{"compound": "hydroxylated monoclinic ZrO₂(1̄11) with 4.5 bridging OH nm⁻²", "system": "reaction Ru(EtCp)(NC4H4) → Ru(NC4H4)* + EtCp* (Ru(EtCp)(NC4H4) = (ethylcyclopentadienyl)(pyrrolyl)ruthenium), A = 1.33 nm², P = 10 Pa", "method": "transition-state theory on rev-vdW-DF2//r2SCAN+rVV10", "remark": "this method missed its lab check on sticking probabilities; the product can fall back, so it assumes a further step that takes 1 s; with estimated vibrations", "log10 of the site-normalised net rate (s⁻¹) at 150 °C, parallel reactions not considered": -31.0, "log10 of the site-normalised net rate (s⁻¹) at 250 °C, parallel reactions not considered": -26.8, "log10 of the site-normalised net rate (s⁻¹) at 350 °C, parallel reactions not considered": -24.7, "log10 of the site-normalised net rate (s⁻¹) at 450 °C, parallel reactions not considered": -23.2}